{"formula": "Ta in place of one Al atom 4.4 Å below the Al/Ir-terminated IrAl(110) surface", "xc": "rev-vdW-DF2", "height of Ta above the clean surface's top atoms [Å]": -4.32, "displacement of Ta from the lattice site [Å]": 0.08, "distance from Ta to the nearest Ir [Å]": 2.58, "distance from Ta to the nearest Al [Å]": 3.00, "Bader charge of Ta [e]": 1.54, "largest displacement of a host atom [Å]": 0.16}
{"formula": "Hf0.5Zr0.5O2 in the polar orthorhombic Pca2_1 structure with Y replacing 6.25% and Ge replacing 3.12% of the cations, charge-balanced by vacancies on 1.56% of the O sites", "case": "stress-free, one quasi-random Zr15Hf14Y2GeO63 cell, uniform polarization reversal with oxygen crossing the cation planes, through Pbcm", "xc": "r2SCAN+rVV10", "volume per cation site (at the transition state) [Å³]": 33.00, "computed band gap (at the transition state) [eV]": 3.9}
{"formula": "In-Zn-O in the amorphous phase (In:Zn at. ratio 2:1)", "case": "O atom (bonded to 1 In and 3 Zn; 3.22 Å from the defect) at an O vacancy (charge +2; the missing O was bonded to 3 In and 1 Zn; nearest metals In at 2.1 Å, In at 2.2 Å, Zn at 2.3 Å, In at 2.7 Å and Zn at 3.2 Å)", "xc": "LAK on r2SCAN geometries", "remark": "such values missed their lab check; a learned potential made the glass; includes a lasting rearrangement of the glass; the sign means little, as η is near 1", "quadrupole coupling C_Q of ¹⁷O [MHz]": -2.04}
{"formula": "a-InGaZnO4", "case": "O atom (bonded to 2 Ga and 1 Zn; 2.89 Å from the defect) at an O vacancy holding two H (charge 0; as two H on metals; the missing O was bonded to 1 Ga and 2 Zn; nearest metals Zn at 1.5 Å, Zn at 2.7 Å, Zn at 2.8 Å, Zn at 3.5 Å and Ga at 3.5 Å)", "xc": "HSE06 on r2SCAN geometries", "remark": "such values missed their lab check; a learned potential made the glass; the structure isn't a minimum in HSE06; includes a lasting rearrangement of the glass", "quadrupole coupling C_Q of ¹⁷O [MHz]": 5.11}
{"formula": "W-doped InGaZnO4 (R3m, 11.1% of Zn sites substituted, 1.4×10²¹ cm⁻³)", "case": "crystal with Ga and Zn in separate layers, periodic array of neutral dopants, at the undoped r2SCAN lattice, site symmetry m, no spin-orbit coupling", "xc": "TASK on r2SCAN geometries", "remark": "not checked against measurements", "computed band gap of the undoped host [eV]": 2.671}
{"formula": "B3 AlP", "case": "point defect B(Al), neutral", "xc": "PBEsol", "on-site force constant of B (in any direction) [eV/Å²]": 11.1}
{"formula": "zincblende GaP", "case": "point defect W(i)", "xc": "DD-RSH-CAM", "remark": "a lower state may be missing; this method missed its lab check on levels", "emission width at 300 K (electron capture at charge +1) [eV]": 0.23}
{"formula": "gas-phase reaction HfCpCl3 + cyclo[CH2SiH2CH2SiH2] → Hf(CH2SiH2CH2SiH2(cyclo[CHCHCHCHCH]))Cl3", "case": "second reactant: a molecular model of a carbosilane ring of two Si; surface modeled: a low-k organosilicate", "xc": "r2SCAN-D4//ωB97X-D3(BJ)", "remark": "not checked against measurements; the new group bends back onto the metal, which a surface may not allow", "reaction enthalpy at 298 K [kJ/mol]": 67.8}
{"formula": "the reaction CHC(O)O* + O* → CC(O)O* + OH* on Mo(321)", "xc": "rev-vdW-DF2", "remark": "not checked against measurements", "reaction energy (each species adsorbed separately) [eV]": 0.25}
{"formula": "aluminum nitride AlN", "sg": "No. 186", "case": "ordered substitutional alloy with Be occupying 1/8 of the Al sites, wurtzite structure, neutral Al7BeN8 cell of symmetry P3m1, in tension along [0001], other stresses relaxed", "xc": "RPBE", "remark": "not checked against measurements; earlier instabilities weren't tested", "change in the ideal tensile strength from the pure host's [%]": -22.6}
{"formula": "alpha-Al2O3", "sg": "No. 167", "case": "point defect Sc(Al), neutral", "xc": "HSE06", "on-site force constant of Sc (softest direction) [eV/Å²]": 21.0, "on-site force constant of Sc (intermediate direction) [eV/Å²]": 27.1, "on-site force constant of Sc (stiffest direction) [eV/Å²]": 27.1}
{"formula": "(33-67)[1-100] symmetric tilt grain boundary in hcp Ru", "xc": "r2SCAN", "radius of the largest interstitial hole, to the nearest nucleus [Å]": 2.26}
{"formula": "Ga-Zn-O in the amorphous phase (Ga:Zn at. ratio 5:1)", "case": "Ga atom (with a share of the trapped electrons; neighbours O at 1.92, 1.92 and 1.93 Å; H at 2.15 Å; nearest metal Ga at 2.44 Å; 1.54 Å from the defect) at an O vacancy holding one H (charge -1; as H on metal; the missing O was bonded to 3 Ga; nearest metals Ga at 1.5 Å, Ga at 1.7 Å, Ga at 1.9 Å, Ga at 3.3 Å and Ga at 3.5 Å)", "xc": "r2SCAN ΔSCF", "remark": "not checked against measurements; a learned potential made the glass; metals trap two of the electrons, and in HSE06 such forms are almost never as stable as charge +1; without the cell's charged background, about 0.2 eV higher per unit of positive charge", "core-level Ga 2p binding-energy shift (relative to its element's mean in the defect-free film) [eV]": -0.46}
{"formula": "the gas-phase dissociative electron attachment e⁻ + Al(SiMe3)Cl → AlCl + SiMe3⁻", "xc": "CCSD(T)//ωB97X-D3(BJ)", "remark": "not checked against measurements", "thermochemical threshold energy at 0 K [eV]": 0.14}
{"formula": "the gas-phase dissociation AlPhCl2 → AlPhCl + Cl", "xc": "CCSD(T)//ωB97X-D3(BJ)", "remark": "not checked against measurements", "bond dissociation energy at 0 K [eV]": 5.14}
{"formula": "W", "sg": "No. 229", "case": "off-center substitutional B at the W site", "xc": "r2SCAN", "relaxation volume (216-site supercell) [Å³]": -4.6, "distance from the defect atom to the nearest W atom [Å]": 2.35, "displacement of the B defect atom from the center of its site [Å]": 0.78, "Bader charge of the B defect atom [e]": -0.78}
{"formula": "reaction CH3CH(CH3)CH3* → CH3C(CH3)CH3* + H* on Ru/Si-terminated CsCl-type RuSi(110)", "xc": "optB88-vdW//rev-vdW-DF2", "remark": "not checked against measurements", "reaction energy (each species adsorbed separately) [eV]": 0.61}
{"formula": "fluorinated wurtzite ZnO(10-10), with 11.9 F per nm²", "xc": "r2SCAN on r2SCAN+rVV10 geometries", "remark": "the surface is metastable, as it has a lower form", "electronic dielectric constant (in the middle of a thin slab, along its normal)": 4.3}
{"formula": "Hf0.5Zr0.5O2 in the polar orthorhombic Pca2_1 structure with Al replacing 6.25% and Ge replacing 3.12% of the cations, charge-balanced by vacancies on 1.56% of the O sites", "case": "stress-free, one quasi-random Zr15Hf14Al2GeO63 cell, uniform polarization reversal through the tetragonal structure", "xc": "LDA", "remark": "the same calculation in r2SCAN+rVV10 missed its lab check; the tetragonal structure is distorted; real films switch at far lower fields", "intrinsic coercive field from the path's steepest slope (forward) [MV/cm]": 12.4, "intrinsic coercive field from the path's steepest slope (backward) [MV/cm]": 6.0}
{"formula": "In-Zn-O in the amorphous phase (In:Zn at. ratio 1:2)", "case": "O atom (bonded to 1 In and 3 Zn at 1.91 to 2.09 Å), defect-free, quenched sample 2", "xc": "LAK on r2SCAN geometries", "remark": "such values missed their lab check; a learned potential made the glass", "quadrupole coupling C_Q of ¹⁷O [MHz]": 2.32}
{"formula": "bare C54-TiSi2(001)", "case": "tricarbonyl(trimethylenemethane)ruthenium adsorbed on a full inhibitor layer of 3-hexyne (bound by hexyne → C6H9* + H*; 2.6 per nm²), 1.57 nm² cell", "xc": "transition-state theory on r2SCAN+rVV10", "remark": "not checked against measurements; the slab has a lower form; with estimated vibrations", "log10 of the rate constant of molecular desorption in s⁻¹ (150 °C)": 12.5}
{"formula": "Cu", "sg": "No. 225", "case": "cleavage fracture on a (111) plane decorated with Sc_Cu substitutional defects, 4.52 Sc per nm² or 1 per 4 primitive cells of the plane, neutral cell, cut between atomic planes 2.06 Å apart", "xc": "r2SCAN", "rigid separation energy (at a rigid opening of 2.2 Å) [J/m²]": 2.632, "rigid separation energy (rigidly separated, far apart) [J/m²]": 2.884}
{"formula": "diamond-cubic Ge", "case": "Sn(Ge)–F(i), at the measured lattice, charge -1, atom: Ge with 3 Ge at 2.42 to 2.45 Å, 1 Sn at 2.58 Å and 1 F at 2.94 Å, 2.6 Å from the defect", "xc": "HSE06 ΔSCF on r2SCAN geometries", "remark": "such values missed their lab check; one k-point can split like atoms by about 0.3 eV", "core-level Ge 2p binding-energy shift (relative to the perfect crystal) [eV]": -0.46}
{"formula": "gaseous Al(SiMe3)Cl⁺", "case": "singlet, rearranged, cation of: chloro(trimethylsilyl)aluminium", "xc": "ωB97X-D3(BJ)", "zero-point energy [eV]": 3.097}
{"formula": "interstitial Zn in amorphous Al3O3N", "case": "charge +2, Fermi level at mid-gap, mean over cells' lowest sites", "xc": "PBEsol on r2SCAN geometries", "remark": "not checked against measurements; a learned potential made the glass; the glass settled further in some cells", "solution energy (against bulk Zn) [eV]": 1.14, "solution energy (against a free Zn atom) [eV]": -0.44}
{"formula": "reaction C3H8NO2⁺(aq) ⇌ C3H7NO2(aq) + H⁺(aq)", "case": "ligand, in any protonation state: β-alaninate", "xc": "ωB97M-V/C-PCM//B3LYP-D4 with no outer waters and a literature proton hydration energy", "remark": "the same calculation in ωB97M-V/SMD missed its lab check", "pKa at 25 °C": 4.2}
{"formula": "bilayer HfS2 (antiparallel, midway between AbC AcB and AbC BaC)", "case": "sites lettered from the bottom, anions in capitals, doped by two symmetric gates, carriers at 300 K, atoms held fixed", "xc": "r2SCAN+rVV10", "remark": "not checked against measurements", "electronic free energy relative to AbC AcB stacking with 3×10¹³ holes per cm² [meV per unit cell]": 11.46, "electronic free energy relative to AbC AcB stacking with 1×10¹³ holes per cm² [meV per unit cell]": 11.72, "electronic free energy relative to AbC AcB stacking with 0.3×10¹³ holes per cm² [meV per unit cell]": 11.77, "electronic free energy relative to AbC AcB stacking with no carriers [meV per unit cell]": 11.79, "electronic free energy relative to AbC AcB stacking with 0.3×10¹³ electrons per cm² [meV per unit cell]": 11.79, "electronic free energy relative to AbC AcB stacking with 1×10¹³ electrons per cm² [meV per unit cell]": 11.76}
{"formula": "CsCl-type NiAl(110) with one N adatom per surface cell", "case": "93 Å² surface cell", "xc": "r2SCAN", "remark": "not checked against measurements", "fraction of reflected electrons that keep their in-plane wavevector": 0.64, "fraction of electrons reflected into another band": 0.03}
{"formula": "unmodified WO3(001) in the monoclinic phase", "case": "ordered monolayer of the sulfonic acid C4H10O3S (R-SO3H → RSO3* + H*, R = butyl, H* on a surface anion), 3.69 molecules per nm², 2 per cell", "xc": "rev-vdW-DF2", "remark": "this kind of calculation missed its lab check; such changes were mostly too negative; protons moved, so the layer isn't quite the equation's product", "change in work function on coating (the step in the vacuum level, with no band bending) [eV]": -1.01}
{"formula": "Ga-Zn-O in the amorphous phase (Ga:Zn at. ratio 1:1)", "case": "O atom (neighbours Ga at 1.86 Å (which has 4 O), Ga at 1.88 Å (4 O), Zn at 2.12 Å (5 O); H at 2.27 Å; 2.27 Å from the defect) at interstitial H (charge 0; as H on metal; nearest metals Zn at 1.8 Å, Zn at 1.9 Å, Ga at 2.5 Å, Ga at 3.2 Å and Zn at 3.5 Å)", "xc": "r2SCAN", "remark": "a learned potential made the glass; the structure isn't a minimum in HSE06; this form is never the stable one in HSE06", "isotropic ¹⁷O hyperfine coupling [MHz]": -24.6, "principal ¹⁷O hyperfine value (smallest in size) [MHz]": -8.1, "principal ¹⁷O hyperfine value (middle in size) [MHz]": -8.5, "principal ¹⁷O hyperfine value (largest in size) [MHz]": -57.1}
{"formula": "the product complex of the gas-phase protolysis Ir(acac)(CO)2 + HI → IrI(CO)2 + Hacac", "case": "singlet; Hacac: acetylacetone (enol), acac: acetylacetonate", "xc": "ωB97X-D3(BJ)", "H-O distance (bond that the reaction forms) [Å]": 0.99, "H-O Mayer bond order (bond that the reaction forms)": 0.91}
{"formula": "single gas-phase pair of neutral Ne and Se atoms", "case": "lowest electronic state found, relative to the separate atoms", "xc": "scalar-relativistic PBE0", "remark": "not checked against measurements", "interaction energy (0.45 Å apart) [eV]": 937.7, "interaction energy (0.5 Å apart) [eV]": 695.4, "interaction energy (0.6 Å apart) [eV]": 407.7, "interaction energy (0.7 Å apart) [eV]": 243.6, "interaction energy (0.8 Å apart) [eV]": 143.8, "interaction energy (0.9 Å apart) [eV]": 85.38}